crystal & case & method & remark & isotropic ²⁹Si hyperfine parameter A_iso [MHz] & anisotropic HF interaction constant b for ²⁹Si (defined by A∥ = a + 2b) [MHz] \\
\hline
4H-CSi & Ru interstitial, 4H polytype, charge -1, spin 1/2, about C1 symmetry, nucleus: Si with 4 C at 1.86 to 2.01 Å and 1 Ru at 2.28 Å, 2.28 Å from the atom with the most spin & r2SCAN on HSE06 geometries & the isotropic part lacks core polarization & 14.2 & -0.69 \\